Task: estimate the r2SCAN result for 3C-SiC (F-43m) with Sn on 1.56% of the C sites (7.6×10²⁰ cm⁻³) (periodic array of neutral dopants, at the undoped r2SCAN lattice, no spin-orbit coupling) (remark: not checked against measurements).
Answer: energy of the lowest VBM-derived level in the doped crystal relative to the undoped VBM -0.135 eV, share of the valence-band-edge spectral weight in the lowest split level 83 %, Ev(doped) − Ev(undoped) for the second-lowest sublevel of the split edge 1.027 eV and spectral weight of the second-lowest sublevel of the split valence band edge 14 %

Task: estimate the r2SCAN result for the P-4m2 phase of Si3Ge with indium substituted for 2.08% of its silicon atoms (7.5×10²⁰ dopants per cm³) (ordered alloy, periodic array of neutral dopants, site beside 2 Si and 2 Ge, at the undoped r2SCAN lattice, site symmetry mm2, no spin-orbit coupling) (remark: not checked against measurements; another form is close in energy, and other methods may prefer it).
Answer: energy of the lowest VBM-derived level in the doped crystal relative to the undoped VBM 0.129 eV, share of the valence-band-edge spectral weight in the lowest split level 46 %, Ev(doped) − Ev(undoped) for the second-lowest sublevel of the split edge 0.174 eV and spectral weight of the second-lowest sublevel of the split valence band edge 44 %

Q: What does LAK on r²SCAN geometries give for 3C-SiC:Te (F-43m, [Te] = 1.8×10²¹ cm⁻³, 3.7% of C sites) (neutral dopants on a regular lattice, r2SCAN cell of the dopant-free crystal, SOC off) (remark: not checked against measurements; its carriers just fill a band of the ordered array, and might be free in a random alloy)?
A: The energy of the lowest VBM-derived level in the doped crystal relative to the undoped VBM is -0.453 eV, the share of the valence-band-edge spectral weight in the lowest split level is 29 %, the Ev(doped) − Ev(undoped) for the second-lowest sublevel of the split edge is 0.224 eV and the spectral weight of the second-lowest sublevel of the split valence band edge is 68 %.

Task: estimate the HSE06 on r²SCAN geometries result for Si (Fd-3m) with Tl on 1.56% of the Si sites (7.7×10²⁰ cm⁻³) (periodic array of neutral dopants, at the undoped r2SCAN lattice, no spin-orbit coupling) (remark: not checked against measurements).
Answer: energy of the lowest VBM-derived level in the doped crystal relative to the undoped VBM -0.611 eV, share of the valence-band-edge spectral weight in the lowest split level 20 %, Ev(doped) − Ev(undoped) for the second-lowest sublevel of the split edge 0.268 eV and spectral weight of the second-lowest sublevel of the split valence band edge 78 %